First-principles data

At the r²SCAN+U shifted to the HSE06 gap level, Rb₂Cr₂O(AsO₄)₂ [Pnma, #62] shows a refractive index along the a axis at 589 nm of 1.79, a real part of the refractive index for E ∥ b at 589 nm of 1.79 and a RI at 589 nm (along c) of 1.76.
At the r²SCAN+rVV10 shifted to the HSE06 gap level, K₂NpSe₃ [C2/m, #12] shows an index of refraction at 589 nm for light polarized perpendicular to the ab-plane of 2.28, a real part of the refractive index for E ∥ b at 589 nm of 2.50 and a refractive index along the a axis at 589 nm of 2.52.
According to r²SCAN+U shifted to the HSE06 gap, PbCo(SeO₃)₂ [Pna2₁, #33] has a refractive index along the a axis at 589 nm of 2.05, a real part of the refractive index for E ∥ b at 589 nm of 2.11 and a RI at 589 nm (along c) of 2.17.
At the r²SCAN+rVV10 shifted to the HSE06 gap level, InTaCl₆ [R3̄m, #166] shows a refractive index for 589 nm light polarised normal to the c axis of 2.22 and a RI at 589 nm (along c) of 2.31.
According to r²SCAN+rVV10 shifted to the HSE06 gap, PdPaI₆ [C2/m, #12] has a RI at 589 nm (along c) of 0.33, a real part of the refractive index for E ∥ b at 589 nm of 2.60 and an index of refraction for 589 nm light polarized perpendicular to the bc-plane of 2.87.
According to r²SCAN+rVV10 shifted to the HSE06 gap, Rb₂KAg₃Bi₂ [R3̄m, #166] has a refractive index for 589 nm light polarised normal to the c axis of 4.08 and a RI at 589 nm (along c) of 4.68.
At the r²SCAN shifted to the HSE06 gap level, Cs₂LiRhH₆ [P3̄m1, #164] shows a refractive index for 589 nm light polarised normal to the c axis of 1.83 and a RI at 589 nm (along c) of 1.86.
At the r²SCAN shifted to the HSE06 gap level, Na3Cu(NO3)(P2O7)·3H2O [P21/m] shows a real part of the refractive index for E ∥ b at 589 nm of 1.49, a refractive index at 589 nm for light polarized at 7° to a of 1.56 and a n(589 nm) nearly ⊥ ab of 1.58.
At the r²SCAN+U shifted to the HSE06 gap level, CuCoF₄ [I4/mcm, #140] shows a refractive index for 589 nm light polarised normal to the c axis of 1.57 and a RI at 589 nm (along c) of 1.60.
According to r²SCAN+rVV10 shifted to the HSE06 gap, C22H28N2O6 [P-1] has a refractive index at 589 nm for light polarized at 47° to a of 1.71, a refractive index n at 37° from [010] (λ = 589 nm) of 1.74 and a n at 589 nm along the indicatrix axis 15° from the crystallographic c axis of 1.95.
At the r²SCAN shifted to the HSE06 gap level, Ag₂Nb₄O₇(SeO₃)₄ [P1̄, #2] shows a refractive index n at 33° from [010] (λ = 589 nm) of 2.08, a refractive index at 589 nm for light polarized at 38° to a of 2.13 and a n at 589 nm along the indicatrix axis 30° from the crystallographic c axis of 2.15.
According to r²SCAN shifted to the HSE06 gap, MgV2O6 [C2/c] has a RI at 589 nm (along c) of 2.02, an index of refraction for 589 nm light polarized perpendicular to the bc-plane of 2.05 and a real part of the refractive index for E ∥ b at 589 nm of 2.12.